## SrZnGa in Imm2
DFT (PBEsol) results
density of states within about 0.2 eV of the Fermi level: 0.473 states/eV per atom
shear modulus (Hill average): 30.57 GPa
Young's modulus (Hill average): 74.97 GPa
Drude plasma energy (mean over directions): 3.488 eV
resistivity times mean free path, ρλ (mean over directions): 21.17 10⁻¹⁶ Ω m²
Poisson's ratio (Hill average): 0.226

## ordered Ge0.25Si0.75 in P-4m2, -1.5% isotropic strain within the (001) plane
DFT (PBEsol) results
volume: 20.3 Å³ per atom

## Ni3In in I4/mmm
r²SCAN+rVV10 results
resistivity times mean free path, ρλ (in the basal plane): 11.29 10⁻¹⁶ Ω m²
resistivity times mean free path, ρλ (along c): 6.917 10⁻¹⁶ Ω m²

## Cs2TlTaSe4 in I-42m
hybrid DFT (HSE06) results
theoretical band gap: 3.23 eV

## GaBAs2 in R3m, under 2.5 GPa
MACE-MPA-0 (machine-learned potential) results
volume: 18.2 Å³ per atom

## BaAgBi in P63/mmc
DFT (PBEsol) results
remark: without LO-TO splitting
highest zone-center phonon frequency: 130 cm⁻¹

## HfPb2 in P4/nmm, on the lattice of HfSb2
DFT (r2SCAN) results
density of states within about 0.2 eV of the Fermi level: 0.590 states/eV per atom

## ordered In0.2Al0.8Sb in Imm2, +3% (001) biaxial strain, out-of-plane dimension fixed
DFT (r2SCAN) results
lowest optical phonon at the zone centre (negative if imaginary): 48.34 cm⁻¹

## MgCdI2 in P63/mmc
DFT (r2SCAN) results
density: 3.758 g/cm³
mean distance to the nearest neighbour: 3.223 Å
lattice constant a: 4.131 Å
mean distance from the Cd site to its 8 nearest neighbours: 4.137 Å

## SrAuZn in Imma
optB86b-vdW results
volume: 22.2 Å³ per atom

## In2Al3P5 in I-4m2, at 3 GPa
DFT (PBEsol) results
remark: without LO-TO splitting
highest zone-center phonon frequency: 456 cm⁻¹

## NiCu2In4 in R-3m, +2% isotropic strain within the (0001) plane
AM05 results
remark: doubtful
energy relative to the unstrained cell: 4.041 meV/atom

## FeSi-type PtAl, under +1.5% shear between [110] and [001]
DFT (r2SCAN) results
density of states within about 0.2 eV of the Fermi level: 0.192 states/eV per atom
energy relative to the unstrained cell: 0.841 meV/atom
shear stress: 1.229 GPa

## ordered Cd0.6Mg0.4Se in R3m, under +1.2% shear between [1-100] and [11-20]
hybrid DFT (HSE06) results
theoretical smallest direct gap: 1.912 eV
energy relative to the unstrained cell: 0.243 meV/atom
shear stress: 0.232 GPa

## CsNa2BiF6 in R3
HISS+SOC results
mean electron effective mass: 1.54 electron masses

## RbFeF6 in R-3m
DFT (r2SCAN) results
remark: doubtful
mean electron effective mass: 6.38 electron masses